crystal	system	method	remark	result
gas-phase reaction Pt(CH2CHCH2)2 → Pt + CH2CHCH2CH2CHCH2	-	PBE0-D3(BJ)	the same calculation in ωB97M-V missed its lab check on main-group barriers; the saddle lies below the separated products; the products need a change of spin	activation enthalpy at 298 K (one step) 223.8 kJ mol⁻¹; activation entropy of an individual reaction step at 298 K and 1 bar 8 J/(mol K)
gas-phase reaction Si(NMe2)3(NEt2) → SiH(NMe2)3 + EtN=CHMe	-	ωB97M-V//PBE0-D3(BJ)	not checked against measurements	enthalpy of activation at 298 K (one step) 310.1 kJ mol⁻¹; ΔG^‡ for one step at 298 K, 1 bar 315 kJ mol⁻¹; ΔG^‡ for one step at 500 K, 1 bar 317 kJ mol⁻¹; ΔG^‡ for one step at 700 K, 1 bar 319 kJ mol⁻¹
gas-phase reaction Ti(NMe2)4 + H2O → Ti(NMe2)3(OH) + HNMe2	-	PBE0-D3(BJ)	not checked against measurements; the barrier from the reactants' complex may be much higher	ΔH^‡ at 298 K for one step, referenced to isolated reactants -0.7 kJ mol⁻¹; entropy change from separated reactants to the transition state of one step (298 K, 1 bar) -164 J/(mol K)
gas-phase reaction Rh(MeCp)(C2H4)2 + NH3 → Rh(NH2)(C2H4)2 + MeCpH	-	r2SCAN-D4//PBE0-D3(BJ)	not checked against measurements; the saddle lies below the separated products; the barrier from the reactants' complex may be much higher	ΔH^‡ at 298 K for one step, referenced to isolated reactants 137.7 kJ mol⁻¹
gas-phase reaction Zr(OMe)3(OEt) → ZrH(OMe)3 + MeCHO	-	CCSD(T)//ωB97M-V	not checked against measurements; the saddle lies below the separated products	enthalpy of activation at 298 K (one step) 204.7 kJ mol⁻¹
gas-phase reaction GaEt3 → GaHEt2 + C2H4	-	ωB97M(2)//PBE0-D3(BJ)	the same calculation in ωB97M-V missed its lab check	enthalpy of activation at 298 K (one step) 142.3 kJ mol⁻¹
gas-phase reaction BiH3 → BiH + H2	-	ωB97M-V//PBE0-D3(BJ)	not checked against measurements; the products need a change of spin	enthalpy of activation at 298 K (one step) 105.8 kJ mol⁻¹; ΔG^‡ for one step at 298 K, 1 bar 103 kJ mol⁻¹; ΔG^‡ for one step at 500 K, 1 bar 102 kJ mol⁻¹; ΔG^‡ for one step at 700 K, 1 bar 101 kJ mol⁻¹
gas-phase reaction CH3C(CH2)OH → CH2CCH2 + H2O	-	RPBE//PBE0-D3(BJ)	the same calculation in ωB97M-V missed its lab check on main-group barriers	activation enthalpy at 298 K (one step) 297.8 kJ mol⁻¹
gas-phase oxidative addition Pt(acac)2 + NH3 → PtH(acac)2(NH2)	acac: acetylacetonate	PBE0-D3(BJ)//ωB97X-D3(BJ)	the same calculation in ωB97M-V missed its lab check on activation energies	enthalpy of activation at 298 K (singlet pathway, from separated reactants) 162.9 kJ mol⁻¹
gas-phase reaction Ge(iPr-amd)2 + H2O → Ge(OH)(iPr-amd) + HiPr-amd	iPr-amd: N,N'-diisopropylacetamidinato	ωB97M(2)//PBE0-D3(BJ)	not checked against measurements; the reactants first form a complex; the barrier from the reactants' complex may be much higher	ΔH^‡ at 298 K for one step, referenced to isolated reactants 0.4 kJ mol⁻¹
gas-phase reaction PH2(NiPr2) → PH2(NHiPr) + propene	-	ωB97M(2)//PBE0-D3(BJ)	not checked against measurements	enthalpy of activation at 298 K (one step) 282.0 kJ mol⁻¹
reaction CuCl(g) + Si2Cl6(g) → Cu(SiCl3)(g) + SiCl4(g)	-	ωB97M-V//ωB97X-D3(BJ)	not checked against measurements	enthalpy of activation at 298 K (singlet pathway, from separated reactants) -0.7 kJ mol⁻¹